Computed values

TaTiW2 (P4mm) by AM05 -> energy of formation 0.0 eV/atom
B1 sodium bromide, -1% biaxial strain in the (110) plane by LDA -> hole mass (harmonic mean over directions) 1.001 m_e, energy relative to the unstrained cell 0.788 meV/atom, mean in-plane stress, positive in tension -0.521 GPa